Computed values

At the ωB97X-D3(BJ) level, the product complex of the gas-phase ligand exchange HfI4 + Si2H6 → HfHI3 + SiH3SiH2I (singlet) shows a Hf-H Mayer bond order (shorter additional bond between the two reactants) of 0.20, a Hf-H distance (longer additional bond between the two reactants) of 2.22 Å, a Hf-H Mayer bond order (longer additional bond between the two reactants) of 0.18 and a total Hirshfeld charge on the first reactant's atoms of -0.05 e.